GW (G₀W₀@PBE) predicts that KAg2PS4 (space group I-42m) has a computed smallest direct gap of 2.776 eV.
DFT (LDA) predicts that Cu2YGaS4 (space group I-4) has an electron band mass of 0.27 mₑ.
optB86b-vdW predicts that ThPt2Si2 (space group P4/nmm) (-3% equibiaxial strain in (001)) has a mean atomic volume of 17.6 Å³/atom.
DFT-PBE predicts that Mg16NiAl12 (space group R3m) has a maximum local spin moment of 0.000 μB.